SiO2(101) (P41212) grown on graphene by r²SCAN+rVV10 (remark: an idealized interface; this method failed its lab check) => inverse interfacial capacitance density in the static limit -13.3 m²/F, interface contribution to EOT (relaxed ions) -4.6 angstrom
Fm-3m HfN(100) on R-3m SrCN2(01-12) by r²SCAN+rVV10 (remark: this method failed a lab check: work of separation) => work of separation 0.81 J m-2
TaB on Ga2AsP(001) by r²SCAN with HSE06 band edges (remark: this method failed its lab check) => E_c − E_F at the interface 0.95 eV, E_F − E_v at the interface 0.86 eV
cubic GaAs(110) grown on orthorhombic KO(110) by r²SCAN+rVV10 => work of separation 0.47 J m-2, closest atomic contact across the interface 1.94 angstrom, dipole-induced potential shift at the interface 1.82 eV
MoSi2 on Si(001), with segregated Be by r²SCAN => interfacial energy γ 1.75 J m-2
CuPd(110) coating on BaF2(111) (fluorite type) by r²SCAN+rVV10 => equilibrium interfacial distance d_0 2.19 angstrom
orthorhombic IrSi(010) on tetragonal ZnSnP2(101) by r²SCAN+rVV10 with HSE06 band edges (remark: this method failed a lab check: a barrier's change between two metals on one substrate) => E_c − E_F at the interface 0.85 eV, E_F − E_v at the interface 0.87 eV
Nb5Si3 on AlP(001) by r²SCAN => interfacial energy γ 1.44 J m-2
GaGeTe/GeSe van der Waals heterostructure by r²SCAN+rVV10 with HSE06 band edges => CBM of GaGeTe relative to GeSe -0.654 eV
Ta(110) coating on CaO(110) (rock salt type) by r²SCAN+rVV10 => equilibrium interfacial distance d_0 2.35 angstrom
CuAu-I-type MnPt(001) grown on tetragonal PbTiO3(100) by r²SCAN+rVV10 (remark: this method failed a lab check: work of separation) => work of separation 2.26 J m-2
cubic LaPt2(111) on cubic HfO2(111) by r²SCAN+rVV10 with HSE06 band edges (remark: this method failed a lab check: a barrier's change between two metals on one substrate) => E_c − E_F at the interface 1.16 eV, E_F − E_v at the interface 4.27 eV
cubic CdS(100) on top of cubic CuBr(100), fit 2 by r²SCAN+rVV10 (remark: not checked against measurements) => VBM of CdS relative to CuBr -1.94 eV, CBM of CdS relative to CuBr -1.29 eV
CsCl-type TiTc(100) grown on tetragonal GeO2(100) by r²SCAN+rVV10 => closest atomic contact across the interface 1.82 angstrom, dipole-induced potential shift at the interface -2.45 eV
ScSe on diamond(110) by r²SCAN => interfacial energy γ 3.39 J m-2
AlIn on top of ZrO2 by r²SCAN with HSE06 band edges (remark: a learned potential made the glass; doubtful) => E_F − E_v at the interface 4.238 eV
InAs1−xSbx (x = 0.0625)/InxGa1−xSb (x = 0.25) heterojunction, (001) orientation, at the in-plane lattice constant of GaSb by HSE06 + SOC => CBM of In0.25Ga0.75Sb relative to InAs0.9375Sb0.0625 0.784 eV, VBM of InAs0.9375Sb0.0625 relative to In0.25Ga0.75Sb -0.592 eV, calculated energy gap of InAs0.9375Sb0.0625 0.208 eV, calculated energy gap of In0.25Ga0.75Sb 0.400 eV
Tl(10-10)/SnSe monolayer by r²SCAN+rVV10 => W_ad (unrelaxed) 0.489 J m-2, monolayer–substrate separation 2.921 angstrom, contact work function 3.651 eV, vacuum level change (sheet-covered minus bare surface) 0.212 eV
tetragonal BaNb4O6(100) on orthorhombic ScAlN2(110) [wurtzite (10-10)] by r²SCAN+rVV10 with HSE06 band edges (remark: this method failed a lab check: a barrier's change between two metals on one substrate) => E_c − E_F at the interface 1.36 eV, E_F − E_v at the interface 2.85 eV
tetragonal MoSi2(101) grown on trigonal Ge2Sb2Te5(0001) by r²SCAN+rVV10 => closest atomic contact across the interface 2.50 angstrom, dipole-induced potential shift at the interface 0.68 eV
I-42d ZnSnSb2(101) on I-42d AgAlTe2(101), fit 2 by r²SCAN+rVV10 with dielectric-dependent hybrid r²SCAN band edges (remark: this method missed its lab check) => VBM of ZnSnSb2 relative to AgAlTe2 0.64 eV, CBM of ZnSnSb2 relative to AgAlTe2 -1.33 eV
orthorhombic Ni3B(011) grown on rhombohedral RbTmO2(10-14) by r²SCAN+rVV10 => closest atomic contact across the interface 1.91 angstrom, dipole-induced potential shift at the interface 3.11 eV
Cd(10-10)/GaSe monolayer by r²SCAN+rVV10 with HSE06 band edges (remark: this method failed a lab check: a barrier's change between two contacts, against spectra) => E_c − E_F at the interface 0.745 eV, E_F − E_v at the interface 2.242 eV
Mg(0001) coating on C(0001) (graphite structure) by r²SCAN+rVV10 (remark: this method failed its lab check) => work of separation 0.26 J m-2, work of adhesion (capped at twice the metal surface energy) 0.26 J m-2, contact angle (CA) 128 deg